Calculated properties

[ωB97M-V/SMD//B3LYP-D4] aqueous-phase Si-N cleavage by HF + H3PO4 in Si(NH2)F2-NHSiH3 (SiN cluster model), 3 additional explicit water molecules, 1 M preassociated etchant, associative pathway (remark: this method missed its lab check; probably overstates the barrier, as another protonated group would leave first; ωB97M-V's Si-N barriers are far below those from measured etch rates): gas-phase electronic part of the Gibbs energy barrier at 25 °C = 118.4 kJ/mol, continuum solvation part of the Gibbs energy barrier at 25 °C = -25.7 kJ/mol, zero-point part of the Gibbs energy barrier at 25 °C = -3.8 kJ/mol, thermal enthalpy part of the Gibbs energy barrier at 25 °C = 0.6 kJ/mol, entropic (-TΔS) part of the Gibbs energy barrier at 25 °C = -3.0 kJ/mol
[ωB97M-V/SMD//B3LYP-D4] the aqueous oxidation of the Si-Si bond of SiHF2-SiH3 (a cluster model of silicon) by H2O2 with HF, 3 further explicit waters, etchant at 1 mol/L, its parts already together, multistep oxidation (remark: this method missed its lab check): gas-phase electronic part of the Gibbs energy barrier at 25 °C = 23.9 kJ/mol, continuum solvation part of the Gibbs energy barrier at 25 °C = -12.4 kJ/mol, zero-point part of the Gibbs energy barrier at 25 °C = -1.6 kJ/mol, thermal enthalpy part of the Gibbs energy barrier at 25 °C = 1.1 kJ/mol, entropic (-TΔS) part of the Gibbs energy barrier at 25 °C = 47.2 kJ/mol
[ωB97M-V/SMD//B3LYP-D4] the aqueous cleavage of the Si-O bond of Si(OH)3-OPO(OH)2 (a cluster model of phosphosilicate glass) by HF with HCl, 3 further explicit waters, etchant at 1 mol/L, its parts already together, associative path (remark: this method missed its lab check): gas-phase electronic part of the Gibbs energy barrier at 25 °C = 43.6 kJ/mol, continuum solvation part of the Gibbs energy barrier at 25 °C = -17.2 kJ/mol, zero-point part of the Gibbs energy barrier at 25 °C = 8.1 kJ/mol, thermal enthalpy part of the Gibbs energy barrier at 25 °C = -4.2 kJ/mol, entropic (-TΔS) part of the Gibbs energy barrier at 25 °C = 9.6 kJ/mol
[ωB97M-V/SMD//B3LYP-D4] aqueous Ge-O scission with H3PO4 as the etching species (Ge(OH)-OGeOH cluster for GeO), microsolvated by 3 extra waters, 1 mol/L etchant, associative route (remark: this method missed its lab check; counts from a minimum that may not be reached; rough, as its top isn't a saddle): gas-phase electronic part of the Gibbs energy barrier at 25 °C = 5.5 kJ/mol, continuum solvation part of the Gibbs energy barrier at 25 °C = 23.9 kJ/mol, zero-point part of the Gibbs energy barrier at 25 °C = -0.8 kJ/mol, thermal enthalpy part of the Gibbs energy barrier at 25 °C = 0.2 kJ/mol, entropic (-TΔS) part of the Gibbs energy barrier at 25 °C = -0.7 kJ/mol